MoF + H⁺ + 2e⁻ channel in the electron ionization of gas-phase MoHF | r²SCAN-D4//ωB97X-D3(BJ) (remark: not checked against measurements) | thermochemical threshold energy at 0 K 16.14 eV
gaseous Ru(dmpd)2, name: bis(2,4-dimethylpentadienyl)ruthenium | B2GP-PLYP-D3(BJ)//ωB97X-D3(BJ) (remark: not checked against measurements; the ion is at best metastable) | adiabatic electron affinity (the anion is rearranged) -0.38 eV | anion vertical detachment energy (the anion is rearranged) 1.26 eV
clean TiN(100), tetrakis(dimethylamido)zirconium adsorbed on a full inhibitor layer of bis(dimethylamino)dimethylsilane (bound by SiMe2(NMe2)2 → SiC4H12N* + C2H6N*; 1.1 per nm²), 1.78 nm² cell | optB88-vdW//r²SCAN+rVV10 (remark: not checked against measurements) | molecular adsorption energy (negative if bound) -1.01 eV
gas-phase dissociative electron attachment e⁻ + 4-FC6H4NH2 → C6H6N (SMILES Nc1cc[c]cc1) + F⁻, parent molecule: 4-fluoroaniline | ωB97M-V//ωB97X-D3(BJ) (remark: not checked against measurements) | thermochemical threshold energy at 0 K 2.17 eV
gas-phase DEA channel Cu(NH2) + e⁻ → Cu⁻ + NH2 | PBE0-D3(BJ)//ωB97X-D3(BJ) (remark: not checked against measurements) | thermochemical threshold energy at 0 K 1.30 eV
diamond cubic Si (space group Fd-3m), Ge on Si's site next to interstitial Cl, charge +1, C1 symmetry | DFT (r2SCAN) (remark: may depend on the cell's size and k-points) | mean distance from Cl to 2 Si neighbours (for the defect's Cl) 2.139 Å | net spin moment 0 μB
F at the Rh/TaN coincidence phase boundary, (111) plane of Rh against the N-terminated (0001) plane of WC-type TaN, substituting on the most open Rh site, one solute atom per 1.00 nm², matched at 16:13 surface cells, rotated by 13.9°, TaN strained by 1.5% and 1.5% | DFT (r2SCAN) (remark: not checked against measurements; an idealized interface, with no sites tried inside the TaN) | segregation energy from a substitutional site in bulk Rh (negative if bound) -0.29 eV
a Si dangling bond (backed by two C and one N) near the interface of nitrided SiO2 on 4H-SiC(11-20), 0.6 Å into the 4H-SiC from interface 1, total charge 0, reaction: Si• + HF → Si-F + H | LC-ωPBE + transition-state theory with a kT/h prefactor (remark: one path at one site in one model; not checked against measurements) | log10 of the zero-point-corrected forward rate per second (at 125 °C) 5.1 | log10 of the zero-point-corrected forward rate per second (at 400 °C) 8.5
Co(CO)3(NO) adsorbed on Co/Si-terminated CoSi(100) precovered with 6.8 Cl per nm², 1.17 nm² cell | rev-vdW-DF2 (remark: this method missed its lab check on clean surfaces; the surface itself rearranges; a bond is so stretched that an adsorbate may be little more than its pieces; the layer rearranges into a higher form than its reference, and a lower one may exist; a pose with a barely broken bond is lower; an adsorbed state may be short-lived; it may split as it lands) | change in adsorption energy from the clean surface (positive if weaker) 0.57 eV
α-PbO2-type TiO2 supercell (8 formula units) containing 2 Gd on the Ti sublattice and 1 oxygen vacancy, lowest arrangement found, stress-free, space group P1 | r²SCAN+rVV10 (remark: not checked against measurements; the α-PbO2-type cell is probably only metastable; the α-PbO2-type cell is partly reconstructed; the α-PbO2-type cell's phonons weren't tested) | mean bond length of Ti 1.912 Å | effective coordination number of Ti 5 | mean bond length of Gd 2.334 Å | effective coordination number of Gd 6.9
an isolated pair of neutral V and Ga atoms, lowest electronic state found, relative to the separate atoms | scalar-relativistic MP2 (remark: not checked against measurements) | interaction energy (0.6 Å apart) 640.5 eV | interaction energy (0.7 Å apart) 373.6 eV | interaction energy (0.8 Å apart) 232.1 eV | interaction energy (0.9 Å apart) 148.3 eV | interaction energy (1 Å apart) 94.42 eV | interaction energy (1.1 Å apart) 59.64 eV
initially bare Al(111), after adsorbing 14.5 S per nm², removal of one surface atom as Al(g), 0.83 nm² cell | r²SCAN+rVV10 (remark: not checked against measurements; a rebuilt layer, which a real surface needn't reach; an upper bound) | removal energy (at the easiest site found, with any ligands taken from the surface) 3.90 eV
amorphous SiO2 with 4.1 OH per nm², reaction Ru(PhEt)(Et-chd) → Ru(PhEt)* + Et-chd (Ru(PhEt)(Et-chd) = (1-ethyl-1,4-cyclohexadiene)(ethylbenzene)ruthenium) at a full inhibitor layer of bis(dimethylamino)dimethylsilane (bound by SiMe2(NMe2)2 + H* → SiC4H12N* + C2H7N; 2.1 per nm²), less one molecule per cell,, 1.45 nm² cell | rev-vdW-DF2//r²SCAN+rVV10 (remark: not checked against measurements; from a constrained structure, not a true saddle; one patch of a glass that a learned potential made; the constraint may raise the top; the products lie above the transition state; the reference layer relaxed to a lower form; the slab has a lower form) | transition-state energy (relative to the separated reactants) 2.46 eV | shift of the transition-state energy by the inhibitor (inhibited less uninhibited surface, each at its best site) 2.05 eV
HCN adsorbed on Si-terminated ZrSi2(021) (axes c < a < b) | rev-vdW-DF2 | zero-point energy change on adsorption 0.07 eV | net Bader charge on the adsorbate -2.13 e | work function change on adsorption (one adsorbate per 0.92 nm²) -0.33 eV | highest harmonic wavenumber of the adsorbate 2975 cm-1
gas-phase DEA channel P(NH2) + e⁻ → P⁻ + NH2 | B2GP-PLYP-D3(BJ)//ωB97X-D3(BJ) (remark: not checked against measurements; a ground state's spin is unsure) | thermochemical threshold energy at 0 K 2.41 eV
gas-phase dissociation GeH2(iPr) → GeH2 + iPr | ωB97M-V//ωB97X-D3(BJ) (remark: not checked against measurements) | bond dissociation energy at 0 K 1.79 eV
intermediate in the aqueous cleavage of the B-O bond of B(OH)2-OSi(OH)3 (a cluster model of borosilicate glass) by H3PO4, 3 further explicit waters, etchant at 1 mol/L, associative path; at this point: adduct | ωB97M-V/SMD//B3LYP-D4 | B-O Wiberg bond order (bond to the leaving group) 0.80 | intrinsic atomic orbital charge on the central B 0.88 e | intrinsic atomic orbital charge on the leaving O -0.90 e
gas-phase dissociative ionization e⁻ + Mg(OH)(OMe) → Mg(OMe)⁺ + OH + 2 e⁻ | PBE0-D3(BJ)//ωB97X-D3(BJ) (remark: not checked against measurements) | thermochemical threshold energy at 0 K 11.88 eV
TiO2(110) (rutile, clean surface), N atom (in C2H6N; bonded to 2 C, and to Ti of the surface) of the adsorbed product of the step SiMe3(NMe2) → SiMe3* + NMe2*, coverage 0.87 per nm² | PBEsol ΔSCF on r²SCAN+rVV10 geometries (remark: its lab check passed, but had no case like this; the product may have lower forms) | core-level N 1s binding energy (from the vacuum level of the adsorbate-free surface, calibrated to one measured line) 403.60 eV
the aqueous equilibrium [Ga(H2O)6]³⁺ + C7H6N2 ⇌ [Ga(C7H6N2)(H2O)5]³⁺ + H2O, ligand, in any protonation state: benzimidazole | PBE0-D3(BJ)/SMD//B3LYP-D4 with no outer waters (remark: the same calculation in ωB97M-V/SMD missed its lab check; the method's mean absolute error on like measurements is 8.8 log units) | log10 of the binding constant at 25 °C 5.7
α-aluminium oxide (space group R-3c, No. 167), carbon replacing oxygen paired with an oxygen vacancy defect (CO–VO), in its lowest form at each charge | DD-r²SCAN (remark: the supercell may bias an open shell's anisotropy; not checked against measurements) | lowest principal value of the elastic dipole (positive if it expands the crystal) (charge +1, Fermi level at the valence band top) 8.2 eV | middle principal value of the elastic dipole (positive if it expands the crystal) (charge +1, Fermi level at the valence band top) 13.9 eV | highest principal value of the elastic dipole (positive if it expands the crystal) (charge +1, Fermi level at the valence band top) 17.5 eV
dissociation of adsorbed CpH into adsorbed Cp and H on Ru(10-15) | RPBE//rev-vdW-DF2 (remark: not checked against measurements) | reaction energy (each species adsorbed separately) -0.26 eV
polar orthorhombic (Pca21) ZrO2 with Y on 6.25% of the cation sites and compensating vacancies on 1.56% of the O sites, (001) film at +1% biaxial strain, one quasi-random Zr30Y2O63 cell | r²SCAN+rVV10 (remark: not checked against measurements) | mean static permittivity (at fixed strain) 26.3 | static permittivity normal to the film (at fixed strain) 28.8 | mean optical permittivity 4.96 | static permittivity along the long axis a (at fixed strain) 21.8 | static permittivity along b (at fixed strain) 28.1 | static permittivity along the polar axis c (at fixed strain) 28.8
amorphous multicomponent oxide with In, Ga and Zn cations in a mole ratio of 2:1:1, Zn atom (bonded to 5 O; 2.62 Å from the defect) at an O vacancy holding one H (charge -1; as H on metal; the missing O was bonded to 1 In, 1 Ga and 1 Zn; nearest metals In at 2.2 Å, In at 2.6 Å, Ga at 3.3 Å, Zn at 3.6 Å and Ga at 3.8 Å) | DFT (r2SCAN) (remark: not checked against measurements; a learned potential made the glass; it may ionize in a larger cell; metals trap two of the electrons, and in HSE06 such forms are almost never as stable as charge +1; includes a lasting rearrangement of the glass; without the cell's charged background, about 0.2 eV higher per unit of positive charge; with the core hole its sign may differ) | initial-state Zn 1s binding-energy shift (relative to its element's mean in the defect-free film) -0.14 eV | initial-state Zn 1s binding-energy shift (relative to the same atom without the defect) 0.15 eV
amorphous In-Ga-Zn oxide (In:Ga:Zn = 4:2:3), O atom (neighbours Ga at 1.89 Å (which has 5 O), Zn at 2.08 Å (5 O), In at 2.10 Å (6 O), In at 2.26 Å (6 O)), defect-free, quenched sample 4, 1 eV broadening, energy scale calibrated to ZnO's measured peak | r²SCAN with half a core hole (remark: not checked against measurements; a learned potential made the glass) | peak cross-section of the O K-edge absorption (1st of 6 peaks) 1.13 Mb | peak cross-section of the O K-edge absorption (2nd of 6 peaks) 0.68 Mb | peak cross-section of the O K-edge absorption (3rd of 6 peaks) 0.79 Mb | peak cross-section of the O K-edge absorption (4th of 6 peaks) 0.83 Mb | peak cross-section of the O K-edge absorption (5th of 6 peaks) 0.74 Mb | peak cross-section of the O K-edge absorption (6th of 6 peaks) 0.47 Mb
an interstitial O2 molecule in amorphous In-Ga-Zn oxide (In:Ga:Zn = 1:3:6), at a site beside a void where it rests at charge 0 as a triplet O2 molecule, with O bonded to Zn at 2.43 Å, and O bonded to no metal, Fermi level at the conduction band minimum, against O2 gas | DD-PBE0 (remark: a learned potential made the glass; not checked against measurements, and a related check on crystals missed; without dispersion; one site in one model) | formation energy (charge 0) 0.99 eV | formation energy (charge -1) -0.42 eV | formation energy (charge -2) -1.22 eV
F-43m InP containing 6.1×10²⁰ cm⁻³ of Si_P defects (3.12% of P sites), periodic array of neutral dopants, at the undoped r2SCAN+rVV10 lattice, no spin-orbit coupling | DFT (r2SCAN) (remark: not checked against measurements) | shift of the valence band edge on doping (aligned at the host's cores) 0.142 eV | spectral weight kept by the valence band edge 89 % | share of the valence band edge on Si 5.8 % | shift of the conduction band edge on doping (aligned at the host's cores) 0.083 eV | spectral weight kept by the conduction band edge 97 % | share of the conduction band edge on Si 0.8 %
vitreous ZrSiO4, one He atom | transition-state theory on PBE0-D3(BJ) on r²SCAN+rVV10 geometries (remark: the same calculation in r2SCAN+rVV10 missed its lab check on average over such films; a learned potential made the glass; uncertain by an order of magnitude or more; a real film may be far more permeable) | log10 of the permeability in mol/(m s Pa) (dilute gas, 25 °C, median over 5 cells) -25.5 | log10 of the permeability in mol/(m s Pa) (dilute gas, 200 °C, median over 5 cells) -21.0 | log10 of the permeability in mol/(m s Pa) (dilute gas, 400 °C, median over 5 cells) -18.7 | log10 of the permeability in mol/(m s Pa) (dilute gas, 900 °C, median over 5 cells) -16.4
rock salt AlN with Zn on 4.17% of the cation sites and Ta on 2.08% of the cation sites, stress-free, one quasi-random Al45Zn2TaN48 cell | HSE06 on r²SCAN+rVV10 geometries (remark: this method missed its lab check) | computed band gap (counting any defect levels) 3.24 eV
gallium(III) nitride, gold replacing gallium (AuGa), net spin 1 μB at charge -1 and 0 μB at charge -2 | DD-r²SCAN (remark: such values missed their lab check) | emission width at 0 K (electron capture at charge -1) 0.33 eV | emission width at 0 K (hole capture at charge -2) 0.32 eV
tetragonal (P42/nmc) ZrO2 with N on 3.12% of the anion sites and H on 3.12% of the anion sites, stress-free, Zr32O60N2H2 cell | r²SCAN+rVV10 (remark: not checked against measurements) | mean optical permittivity 5.28
interstitial N inside the layer in free-standing monolayer ZrNCl (β) | hybrid DFT (HSE06) (remark: one charge is never the lowest in HSE06 (negative U); such values missed their lab check) | transition level above valence band (+1/0) 1.51 eV | transition level below conduction band (+1/0) 1.38 eV | transition level relative to the vacuum level (+1/0) -5.92 eV | transition level above valence band (0/-1) 1.50 eV | transition level below conduction band (0/-1) 1.39 eV | transition level relative to the vacuum level (0/-1) -5.93 eV